Relaxed structures from a DFT study of these cases:
- perovskite BaTiO3 with 4 Sr for Ba and 4 Hf for Ti in 8 formula units; one quasi-random cell, stress-free
- perovskite SrHfO3; stress-free

They can include metastable forms, forms that only their symmetry keeps from distorting, and reference structures, such as a clean host or a free molecule. Many lattices were held, and may come from another functional. Learned potentials proposed many of the starting structures, and made any amorphous part.

A crystal, started in the perovskite structure (4 Ba, 4 Hf, 24 O, 4 Sr and 4 Ti atoms), relaxed in PBEsol with the lattice free:
40
Lattice="8.0841 0.0102 -0.0049 0.0102 8.0885 -0.0048 -0.0049 -0.0049 8.0506" pbc="T T T"
Sr 3.983 0.05 0.004
Ba 0.045 0.085 0.009
O 6.005 1.855 0.039
Ba 0.03 4.034 0.004
Sr 4.004 4.003 0.006
O 4.065 6.175 1.66
O 5.992 3.993 1.78
O 2.041 0.092 1.947
O 4.097 1.996 2.035
O 0.122 2.126 1.964
Ti 5.933 2.053 1.994
O 2.202 4.006 1.995
Hf 2.065 6.072 1.995
Hf 6.071 6.071 2.003
Ti 1.965 2.065 2.086
O 6.146 0.089 2.184
O 0.035 5.948 2.257
O 6.14 2.293 3.947
Ba 4.011 0.031 4.036
Ba 0.076 0.06 4.031
O 2.024 2.094 3.962
Sr 3.989 3.948 4.031
Sr 0.082 3.992 4.023
O 5.767 5.821 4.011
O 2.278 6.078 4.058
O 6.12 0.035 5.834
O 0.075 5.977 5.781
O 3.996 2.043 5.935
O 1.995 0.123 6.046
Hf 6.071 2.066 6.017
O 0.086 2.172 6.023
O 2.15 4.103 5.983
Ti 2.069 5.941 6.031
Hf 6.067 6.077 6.026
Ti 2.065 1.966 6.122
O 5.923 4.068 6.289
O 3.978 6.208 6.281
O 2.151 2.094 7.99
O 1.828 6.064 7.965
O 6.328 6.278 8.037

A crystal, started in the perovskite structure (4 Ba, 4 Hf, 24 O, 4 Sr and 4 Ti atoms), relaxed in r2SCAN+rVV10 with the lattice free:
40
Lattice="8.0994 0.0089 -0.0051 0.0089 8.1014 -0.0051 -0.0051 -0.0051 8.0731" pbc="T T T"
Sr 3.996 0.041 0.001
Ba 0.042 0.073 0.007
O 6.027 1.896 0.038
Ba 0.032 4.037 0.003
Sr 4.015 4.009 0.002
O 4.072 6.172 1.715
O 6.007 4 1.824
O 2.049 0.091 1.959
O 4.105 2.007 2.02
O 0.124 2.127 1.987
Ti 5.943 2.057 1.998
O 2.195 4.012 1.996
Hf 2.068 6.081 2
Hf 6.082 6.08 2.007
Ti 1.971 2.07 2.094
O 6.147 0.089 2.154
O 0.035 5.97 2.225
Ba 4.019 0.033 4.044
Ba 0.067 0.058 4.041
O 2.043 2.103 3.97
O 6.131 2.261 3.959
Sr 0.069 4.004 4.033
Sr 4.005 3.971 4.042
O 5.828 5.86 4.022
O 2.249 6.076 4.069
O 0.076 6.001 5.835
O 6.117 0.034 5.889
O 4.003 2.056 5.975
Hf 6.08 2.068 6.035
O 0.083 2.163 6.027
O 2.14 4.109 6.004
Ti 2.07 5.949 6.047
Hf 6.076 6.086 6.043
O 2.013 0.124 6.061
Ti 2.069 1.97 6.139
O 5.949 4.073 6.258
O 3.987 6.194 6.263
O 2.14 2.092 8.009
O 1.874 6.077 7.989
O 6.291 6.257 8.059

A crystal, started in the perovskite structure (4 Ba, 4 Hf, 24 O, 4 Sr and 4 Ti atoms), relaxed in LDA with the lattice free:
40
Lattice="8.0109 0.0123 -0.0045 0.0123 8.0178 -0.0037 -0.0045 -0.0037 7.9729" pbc="T T T"
Ba 0.05 0.092 0.005
Sr 3.949 0.065 0.001
O 5.946 1.824 0.042
Ba 0.031 4.002 0.003
Sr 3.961 3.973 0.005
O 4.029 6.123 1.61
O 5.932 3.959 1.747
O 2.023 0.093 1.928
O 0.109 2.108 1.947
O 4.052 1.981 2.023
Ti 5.893 2.04 1.975
O 2.183 3.97 1.985
Hf 2.05 6.022 1.975
Hf 6.016 6.02 1.985
Ti 1.959 2.047 2.051
O 6.088 0.09 2.176
O 0.036 5.888 2.259
O 2.004 2.074 3.936
O 6.089 2.294 3.909
Ba 3.977 0.035 3.996
Ba 0.082 0.064 3.99
Sr 3.948 3.905 3.991
Sr 0.101 3.952 3.98
O 5.684 5.754 3.973
O 2.278 6.024 4.023
O 0.077 5.915 5.706
O 6.068 0.037 5.765
O 3.96 2.018 5.878
O 2.139 4.06 5.928
O 1.974 0.112 5.992
Hf 6.019 2.053 5.959
O 0.089 2.16 5.967
Ti 2.054 5.903 5.975
Hf 6.014 6.024 5.967
Ti 2.048 1.96 6.05
O 3.942 6.164 6.245
O 5.853 4.034 6.257
O 2.134 2.078 7.926
O 1.792 6.008 7.888
O 6.299 6.236 7.96
